Simulation summary

According to DFT (PBEsol), Sr2PbTiO6 (space group I4/m) has a formation enthalpy of -2.49 eV/atom.

According to r2SCAN meta-GGA, Pb3HfTi2O9 (space group P4/mmm) (remark: doubtful: it includes the strain energy of another functional's geometry) has a formation enthalpy of -2.66 eV/atom.

At the optB88-vdW level, ordered PtNiGe0.5Si1.5 (space group Pm) (remark: doubtful: it includes the strain energy of another functional's geometry) shows a formation enthalpy of -0.41 eV/atom.

At the DFT (PBE) level, ordered Cd0.2Zn0.8Se (space group I-4m2) shows a formation enthalpy of -0.68 eV/atom.

According to SevenNet-l3i5 (machine-learned potential), Mn2Ni4HgGe (space group R-3m) has a formation enthalpy of -0.09 eV/atom.

At the DFT (PBEsol) level, Mn2GeMoO7 (space group Cm) shows a formation enthalpy of -1.74 eV/atom.

According to PBE+U, Ba2CaNi3O6 (space group Fmmm) has a formation enthalpy of -2.01 eV/atom.

According to LAK, Pd3Cu3Sb2 (space group Pmm2) (remark: doubtful: it includes the strain energy of another functional's geometry) has a formation enthalpy of -0.09 eV/atom.